crystal	space group	case	functional	remark	result
amorphous In-Ga-Zn oxide (In:Ga:Zn = 1:3:6)	-	O atom (bonded to 1 Ga and 2 Zn at 1.82 to 1.94 Å), defect-free, quenched sample 4	r²SCAN	such values missed their lab check; a learned potential made the glass	oxygen-17 quadrupolar coupling C_Q 4.67 MHz; quadrupolar asymmetry parameter ηQ 0.28
MgAl2O4 spinel	Fd-3m	interstitial Na	HSE06	-	nearest-neighbour Na–O distance, charge state +1 2.00 Å
bare NiAl(110)	-	Cl atom (bonded to Al and 2 Ni of the surface) of reacted Si2Cl6 (split into Cl5Si2 (on Ni) and Cl (on Al and Ni)), coverage 1.08 per nm²	r2SCAN ΔSCF on r2SCAN+rVV10 geometries	its lab check passed, but had no case like this; other products may be lower	Cl 2p3/2 binding energy (referenced to the Fermi level, calibrated to one measured line) 198.92 eV
gas-phase dissociation As(OEt)2 → As(OEt) + OEt	-	-	CCSD(T)//ωB97X-D3(BJ)	not checked against measurements; a structure keeps a stray imaginary mode	BDE at 0 K 3.06 eV
clean W(100) surface	-	one impact of a neutral 15 eV He atom, incident along the normal, on a line that passes 0.46 Å from W at the top and 1.80 Å from W 1.5 Å below the top, slab at 0 K, depths below the host's highest atom, negative above it	r2SCAN molecular dynamics	one trajectory, not a mean	kinetic energy of the substrate at t = 74.6 fs 0.29 eV
a-InGaZnO₄ (cooling rate 270 K/ps)	-	O atom (bonded to 1 In, 1 Ga and 2 Zn; 3.68 Å from the defect) at interstitial H (charge -1; as a hydroxyl; nearest metals Ga at 2.4 Å, In at 2.5 Å, Zn at 2.6 Å, In at 2.7 Å and Zn at 2.7 Å)	LAK on r2SCAN geometries	such values missed their lab check; a learned potential made the glass; it may ionize in a larger cell; metals trap two of the electrons, and in HSE06 such forms are almost never as stable as charge +1; includes a lasting rearrangement of the glass	oxygen-17 quadrupolar coupling C_Q 1.92 MHz
Sc–Hg pair (neutral atoms, isolated)	-	lowest electronic state found, relative to the separate atoms	scalar-relativistic LDA	not checked against measurements	pair potential V(r) at r = 0.7 Å 723.6 eV; pair potential V(r) at r = 0.8 Å 428.6 eV; pair potential V(r) at r = 0.9 Å 263.9 eV; pair potential V(r) at r = 1 Å 167.6 eV; pair potential V(r) at r = 1.1 Å 108.8 eV; pair potential V(r) at r = 1.2 Å 71.63 eV
gaseous AlH2(hmds)	-	name: (bis(trimethylsilyl)amido)dihydridoaluminium	binary-encounter-Bethe (BEB) theory on Hartree-Fock orbitals with an ωB97M-V threshold	not checked against measurements	ionization rate constant Kiz for Maxwellian electrons at Te = 2 eV 5.5e-16 m³/s; ionization rate constant Kiz for Maxwellian electrons at Te = 3 eV 4.9e-15 m³/s; ionization rate constant Kiz for Maxwellian electrons at Te = 5 eV 3.5e-14 m³/s; ionization rate constant Kiz for Maxwellian electrons at Te = 10 eV 1.9e-13 m³/s
m-HfO₂	-	Fe dopant on a Hf site (Fe_{Hf}), net spin 4 μB at charge 0 and 5 μB at charge -1	HSE06	the spin is unsure; such barriers missed their lab check, and real ones can be far lower	classical electron capture barrier at charge 0 from the configuration coordinate diagram 2.25 eV
alpha-quartz SiO2	P3221	Bi on Si's site, net spin 1 μB at charge 0 and 0 μB at charge -1	HSE06 + one-dimensional multiphonon theory	one vibration describes it poorly; other routes probably dominate; such values missed their lab check badly, and real capture can be far faster	hole capture cross section by direct multiphonon emission at 300 K for the defect in charge state -1 1.4e-22 cm²; hole capture cross section by direct multiphonon emission at 150 K for the defect in charge state -1 1.3e-22 cm²; hole capture cross section by direct multiphonon emission at 450 K for the defect in charge state -1 2.5e-22 cm²; hole capture coefficient Cp at 300 K by direct multiphonon capture, initial charge state -1 7.9e-16 cm³/s; Ea of the hole-capture cross-section σp(T) around 300 K (initial charge state q = -1) 0.02 eV
V_O in a-Ga-Zn-O (Ga:Zn = 2:1)	-	168-atom sample no. 5	DD-PBE0 + transition-state theory with r2SCAN prefactors	a learned potential made the glass; not checked against measurements; a lower path may be missing	Ea(D) of the defect (q = +2, 100–400 °C) 1.46 eV; log10 of the pre-exponential factor of the diffusion coefficient in cm²/s, q = +2, from 100 to 400 °C -2.6
bare α-Al₂O₃(0001) slab	-	ordered monolayer of the thiol C11H22S (R-SH → RS* + H*, R = undec-10-enyl, H* on a surface anion), 2.56 molecules per nm², 1 per cell	rev-vdW-DF2	this kind of calculation missed its lab check; such changes were mostly too negative	coating-induced vacuum level shift without band bending 0.70 eV
amorphous SiBCN with 8% H (modelled as Si28B24N54C8H10)	-	one CH4 molecule	rev-vdW-DF2 on r2SCAN+rVV10 geometries	not checked against measurements; the glass is a bond-switching model; for the intact gas, which may also react with the glass; in some cells counted from a lower form of the glass	ΔE_sol (free gas → lowest-energy site, negative if exothermic, median over 5 cells) -0.39 eV
gas-phase reaction SiMe3(NMe2) + NH3 → SiMe3(NH2) + HNMe2	-	-	transition-state theory on ωB97M(2)//PBE0-D3(BJ)	not checked against measurements; the barrier from the reactants' complex may be much higher	base-10 logarithm of the per-molecule reaction rate in s⁻¹ at 200 °C and p(co-reactant) = 100 Pa -13.7; base-10 logarithm of the per-molecule reaction rate in s⁻¹ at 300 °C and p(co-reactant) = 100 Pa -11.0; base-10 logarithm of the per-molecule reaction rate in s⁻¹ at 400 °C and p(co-reactant) = 100 Pa -9.1
the reaction NH2N* → NH2* + N* on N-terminated ε-TaN(10-11)	-	-	rev-vdW-DF2	-	N–N distance at the transition state (breaking bond) 1.83 Å; magnitude of the imaginary vibrational wavenumber at the saddle point, slab kept rigid 500 1/cm; net Bader charge of the adsorbate at the transition state -1.21 e; E_ZPE(TS) − E_ZPE(IS) -0.09 eV
bare RuAl(110)	-	Cl atom (bonded to 2 Ru and Al of the surface) of reacted SiMe3Cl (split into C2H6Si (on Ru), CH3 (on Ru) and Cl (on Al and Ru)), coverage 1.00 per nm²	r2SCAN ΔSCF on r2SCAN+rVV10 geometries	not checked against measurements; other products may be lower	core-level Cl 2p3/2 binding-energy shift (relative to Cl bonded to Si in gaseous SiMe3Cl, after adding the adsorbate-free surface's work function) -1.74 eV; initial-state part of the Cl 2p3/2 shift (relative to Cl bonded to Si in gaseous SiMe3Cl, after adding the adsorbate-free surface's work function) 1.56 eV; final-state (screening) part of the Cl 2p3/2 shift (relative to Cl bonded to Si in gaseous SiMe3Cl, after adding the adsorbate-free surface's work function) -3.30 eV
gas-phase DI channel e⁻ + RhH(CO)₂ → 2e⁻ + Rh(CO)₂⁺ + H	-	-	PBE0-D3(BJ)//ωB97X-D3(BJ)	not checked against measurements; a ground state's spin is unsure	thermochemical threshold at 0 K 10.64 eV
Hf₃P₂	No. 62	r2SCAN structure, axes b < c < a	LAK + Boltzmann transport with a constant mean free path	the same calculation in r2SCAN missed its lab check	ordinary RH (B ∥ a, B → 0, 295 K) -7.48 ×10⁻¹⁰ m³/C; weak-field ordinary Hall coefficient at 295 K with the magnetic field along the b axis -23.0 ×10⁻¹⁰ m³/C; normal Hall coefficient at 295 K in a weak magnetic field parallel to c (negative for n-type conduction) -5.95 ×10⁻¹⁰ m³/C; directionally averaged low-field Hall coefficient R0 at T = 295 K -12.2 ×10⁻¹⁰ m³/C
Sc substituting for Ti at the 180° domain wall on (100) in tetragonal PbTiO₃	-	with a and b clamped to SrTiO3, charge -1, defect at (0.5, 0.5, 0.5) of the non-polar parent's cell, one defect per 65 Å² of wall, wall moving held flat	r2SCAN on r2SCAN+rVV10 geometries	not checked against measurements	barrier to domain-wall motion in the defect-free reference, same wall area 0.331 eV
bare Mo(110) surface	-	ordered monolayer of the phosphonic acid C10H6F17O3P (R-PO(OH)2 → RPO3H* + ½ H2, R = 1H,1H,2H,2H-perfluorodecyl), 2.38 molecules per nm², 1 per cell	optB88-vdW on rev-vdW-DF2 geometries	not checked against measurements; noisy by about 0.05 eV	bare-surface work function Φ0 4.85 eV
elementary step cyclo[C(CHCH₂)CHCHCHCH]* → cyclo[C(CCH₂)CHCHCHCH]* + H* on the Al/Ir-terminated IrAl(110) surface	-	-	r2SCAN+rVV10//rev-vdW-DF2	the same calculation in rev-vdW-DF2 missed its lab check	forward activation barrier from the adsorbed reactant 1.03 eV
gas-phase DI channel e⁻ + IrHCl → 2e⁻ + IrCl⁺ + H	-	-	B2GP-PLYP-D3(BJ)//ωB97X-D3(BJ)	not checked against measurements	thermochemical threshold at 0 K 11.91 eV
gas-phase dissociation TiCp(NH2)2 → TiCp(NH2) + NH2	-	-	PBE0-D3(BJ)//ωB97X-D3(BJ)	not checked against measurements	BDE at 0 K 3.77 eV
thermal ALD of Ru on Ru(0001) from Ru(PhEt)(chd), then O2, then CH3OH	-	doses: 10 Pa for 2 s then 100 Pa for 10 s then 100 Pa for 10 s, with 5 s purges, PhEt: ethylbenzene, chd: 1,3-cyclohexadiene	a mean-field microkinetic model on r2SCAN+rVV10//rev-vdW-DF2 (worse than guessing on published processes)	this model missed its lab check; the model has no sink for the precursor's carbon, so any that stays limits growth; no sign that the precursor is stable	upper edge of the ALD window within the scanned range of 50 to 400 °C 400 °C
Rb2Au3	Immm	r2SCAN structure, axes a < b < c	r²SCAN	-	ballistic conductance per unit area across the (111) plane 0.294 ×10¹⁵ S/m²
amorphous multicomponent oxide with In, Ga and Zn cations in a mole ratio of 4:2:3	-	O atom (bonded to 2 In and 1 Zn; to 3 In and 1 Zn without the defect; 1.51 Å from the defect) at interstitial H (charge +1; as a hydroxyl; nearest metals Zn at 2.2 Å, Zn at 2.6 Å, In at 2.6 Å, In at 2.7 Å and In at 2.8 Å)	r²SCAN	not checked against measurements; a learned potential made the glass; without the cell's charged background, about 0.2 eV higher per unit of positive charge; with the core hole its sign may differ	O 1s binding energy shift in the initial-state approximation, relative to the O mean in the pristine film -0.12 eV; initial-state O 1s core-level binding energy shift relative to the same atom in the defect-free structure 0.15 eV
amorphous multicomponent oxide with In, Ga and Zn cations in a mole ratio of 2:1:2	-	In atom (bonded to 5 O; 3.20 Å from the defect) at interstitial H (charge -1; as H on metal; nearest metals Zn at 1.7 Å, Zn at 1.7 Å, In at 2.7 Å, In at 3.2 Å and Zn at 3.4 Å)	r²SCAN	not checked against measurements; a learned potential made the glass; usually not the lowest form at this charge; without the cell's charged background, about 0.2 eV higher per unit of positive charge; with the core hole its sign may differ	In 1s binding energy shift in the initial-state approximation, relative to the In mean in the pristine film -0.25 eV; initial-state In 1s core-level binding energy shift relative to the same atom in the defect-free structure -0.04 eV
amorphous gallium zinc oxide with an atomic Ga:Zn ratio of 1:1	-	Zn atom (neighbours O at 1.97, 2.01 and 2.11 Å; H at 1.66 Å; nearest metal Zn at 2.64 Å; 1.66 Å from the defect) at interstitial H (charge -1; as H on metal; nearest metals Zn at 1.7 Å, Zn at 1.9 Å, Zn at 2.3 Å, Zn at 2.8 Å and Zn at 3.0 Å)	HSE06 ΔSCF on r2SCAN geometries	not checked against measurements; a learned potential made the glass; usually not the lowest form at this charge; includes a lasting rearrangement of the glass; without the cell's charged background, about 0.2 eV higher per unit of positive charge	ΔEB(Zn 2p) with respect to the pristine-film Zn average 0.38 eV
Si at the coincidence interface of Rh(111) with Si-terminated 3C-SiC(111)	-	substituting on the most compressed Rh site, one solute atom per 0.75 nm², matched at 4:3 surface cells, rotated by 30°, SiC strained by 0.7% and 0.7%	r²SCAN	not checked against measurements; an idealized interface, with no sites tried inside the SiC	segregation energy ΔE_seg from a bulk Rh substitutional site (negative if bound) -0.07 eV
(0001) surface of β-Si₃N₄ with NH₂ and NH coverages of 6.0 and 6.0 nm⁻²	-	Zn atom (bonded to 2 C, and to N of the surface) of intact adsorbed ZnMe2, coverage 0.67 per nm²	r2SCAN ΔSCF on r2SCAN+rVV10 geometries	its lab check passed, but had no case like this; its calibration, in a metal, may not carry over	Zn 2p3/2 core-level binding energy (CLBE, from the surface's pre-adsorption vacuum level, aligned to one measured peak) 1025.48 eV
gaseous PH3	-	-	PBE0-D3(BJ)	-	distance from the central P to the ligand H atom 1.419 Å; IAO charge on the central P -0.03 e; Bader charge of the central P atom 1.50 e
Ta₂Si	No. 140	Ta self-interstitial (Taᵢ)	PBEsol + transition-state theory with r2SCAN vibrations	the same calculation in r2SCAN missed its lab check on diffusion in compounds; its lowest form is Ta on Si's site plus Si interstitial	log10 of the defect diffusivity in the basal plane in cm²/s at 300 °C -13.8